orthorhombic Au2Mg10Ba (Fmmm, No. 69); r²SCAN; interband ε2 (3 eV) 6.0; interband ε2 (5 eV) 2.1
trigonal Zn3Ni4Ta2 (P-3m1, No. 164); r²SCAN; interband ε2 (0.5 eV) 62; interband ε2 (0.75 eV) 26; interband ε2 (1 eV) 24; interband ε2 (1.25 eV) 23; interband ε2 (1.5 eV) 19; interband ε2 (2 eV) 24
hexagonal Zn2Co3La (P6/mmm, No. 191); r²SCAN; interband ε2 (0.5 eV) 40; interband ε2 (0.75 eV) 40; interband ε2 (1 eV) 38; interband ε2 (1.25 eV) 25; interband ε2 (1.5 eV) 20; interband ε2 (2 eV) 17
orthorhombic Rh5BaP2 (Immm, No. 71); r²SCAN; interband ε2 (3 eV) 14; interband ε2 (5 eV) 5.7
hexagonal Al3PtRhNiZr3 (P-6, No. 174); r²SCAN; interband ε2 (0.5 eV) 17; interband ε2 (0.75 eV) 18; interband ε2 (1 eV) 37; interband ε2 (1.25 eV) 37; interband ε2 (1.5 eV) 31; interband ε2 (2 eV) 28
orthorhombic GaIrRuY2 (Imm2, No. 44); r²SCAN; interband ε2 (0.5 eV) 54; interband ε2 (0.75 eV) 49; interband ε2 (1 eV) 35; interband ε2 (1.25 eV) 27; interband ε2 (1.5 eV) 20; interband ε2 (2 eV) 15
tetragonal Sn5BiTe4 (I4/mmm, No. 139); r2SCAN+rVV10; interband ε2 (0.5 eV) 34; interband ε2 (0.75 eV) 40; interband ε2 (1 eV) 67; interband ε2 (1.25 eV) 75; interband ε2 (1.5 eV) 80; interband ε2 (2 eV) 31
MgNi4In (F-43m); r²SCAN; interband ε2 (3 eV) 6.7; interband ε2 (5 eV) 5.9
tetragonal InCu2BaSe4 (I-42m, No. 121); r2SCAN+rVV10; interband ε2 (3 eV) 6.8; interband ε2 (5 eV) 7.6
U2AsN2 (P-3m1); r²SCAN; interband ε2 (0.5 eV) 34; interband ε2 (0.75 eV) 16; interband ε2 (1 eV) 11; interband ε2 (1.25 eV) 6.9; interband ε2 (1.5 eV) 7.4; interband ε2 (2 eV) 16
orthorhombic Cu3RhY2 (Fmmm, No. 69); r²SCAN; interband ε2 (0.5 eV) 57; interband ε2 (0.75 eV) 50; interband ε2 (1 eV) 27; interband ε2 (1.25 eV) 21; interband ε2 (1.5 eV) 20; interband ε2 (2 eV) 20
cubic ZnAgCuZr (F-43m, No. 216); r²SCAN; interband ε2 (0.5 eV) 23; interband ε2 (0.75 eV) 34; interband ε2 (1 eV) 29; interband ε2 (1.25 eV) 24; interband ε2 (1.5 eV) 19; interband ε2 (2 eV) 12
cubic ordered Zn2In0.5Ga0.5 (F-43m, No. 216); r²SCAN; interband ε2 (0.5 eV) 143; interband ε2 (0.75 eV) 163; interband ε2 (1 eV) 94; interband ε2 (1.25 eV) 43; interband ε2 (1.5 eV) 25; interband ε2 (2 eV) 13
monoclinic Sn2GaIn6 (C2/m, No. 12); r²SCAN; interband ε2 (3 eV) 6.2; interband ε2 (5 eV) 1.4
BaMgPdSn2 (I-4m2); r²SCAN; interband ε2 (0.5 eV) 33; interband ε2 (0.75 eV) 21; interband ε2 (1 eV) 12; interband ε2 (1.25 eV) 7.9; interband ε2 (1.5 eV) 11; interband ε2 (2 eV) 15
PdCr2Se4 (Fd-3m); r²SCAN; interband ε2 (3 eV) 11; interband ε2 (5 eV) 5.2